At the PBEsol on HSE06 geometries level, an oxygen monovacancy adjacent to a nitrogen-on-oxygen substitution in baddeleyite-type hafnium dioxide (charge 0, spin 1/2, on the O site with 4 Hf at a mean 2.20 Å and the O site with 3 Hf at a mean 2.08 Å, about C1 symmetry, nucleus: Hf with 5 O at 2.05 to 2.25 Å and 1 N at 2.08 Å, 3.44 Å from the atom with the most spin) (remark: hardly checked against measurements for such a metal; the orbital term is left out, and may be large; the isotropic part lacks core polarization) shows a ¹⁷⁷Hf isotropic hyperfine parameter a$_{iso}$ of 46.0 MHz and a ¹⁷⁷Hf anisotropic hyperfine parameter b (A∥ = a + 2b) of 7.58 MHz.